Computed values

r2SCAN+rVV10 run on rhombohedral RbLuSe2 [R-3m] finished: maximum n⁷p²/(ρv) for Brillouin scattering = 271.8 10⁻⁹ m² s/kg, mean refractive index change per unit pressure = 14.38 10⁻³ per GPa, stress-optical constant C_max = 9.7 per TPa, maximum M2 (longitudinal acoustic mode) = 9.71 10⁻¹⁵ s³/kg